Calculated properties

Formula; System; Functional; Remark; Pt–Si distance (3rd nearest Si atom) [Å]; Spring constant for stretching between platinum and the 3rd closest silicon atom [eV/Å²]; Distance between Pt and its 4th closest C neighbour [Å]; Pt–C stretching force constant for the 4th nearest C atom [eV/Å²]
zinc-blende SiC; Pt interstitial (Ptᵢ), net charge +2 e; DFT-HSE06; from a small supercell, whose images affect the defect strongly; 2.46; 6.4; 2.46; 3.3